Simulation summary

| crystal | system | theory | remark | result |
|---|---|---|---|---|
| bare InP (110) substrate | surface In atom (bonded to 3 P, and to N of the adsorbate; 0.2 Å below the adsorbate-free surface's top heavy atom; one of 2 alike) beside reacted Sn(NMe2)4 (split into C6H18N3Sn (on In) and C2H6N (on P)), at a coverage of 0.68/nm² | r²SCAN ΔSCF on r²SCAN+rVV10 geometries | its lab check passed, but had no case like this; other products may be lower | core-level In 3d5/2 binding-energy shift (relative to the substrate's own line) -0.01 eV; initial-state part of the In 3d5/2 shift (relative to the substrate's own line) -0.20 eV; final-state (screening) part of the In 3d5/2 shift (relative to the substrate's own line) 0.19 eV |
| a-InGaZnO4 (6.9 OH/nm²) | surface In atom (bonded to 4 O, and to O of the adsorbate; 0.7 Å below the adsorbate-free surface's top heavy atom) beside the adsorbed product of the step O-In(acac)2* + H2O → O-In(OH)(acac)* + Hacac (earlier: In(acac)3 binds at O-H and loses acac as Hacac), at a coverage of 0.86/nm² | PBEsol ΔSCF on r²SCAN+rVV10 geometries | its lab check passed, but had no case like this; one small patch, and a learned potential made the glass; the surface is metastable, as it has a lower form; the product may have lower forms | core-level In 3d5/2 binding-energy shift (relative to the substrate's own line) 0.12 eV |
| C-type (bixbyite) In2O3(111) without adsorbates | surface In atom (bonded to 5 O, and to I of the adsorbate; 1.0 Å below the adsorbate-free surface's top heavy atom) beside reacted SiH2I2 (split into H2ISi (on O) and I (on In)), at a coverage of 0.56/nm² | r²SCAN ΔSCF on r²SCAN+rVV10 geometries | its lab check passed, but had no case like this; other products may be lower | core-level In 3d5/2 binding-energy shift (relative to the substrate's own line) 0.18 eV; initial-state part of the In 3d5/2 shift (relative to the substrate's own line) 0.20 eV; final-state (screening) part of the In 3d5/2 shift (relative to the substrate's own line) -0.02 eV |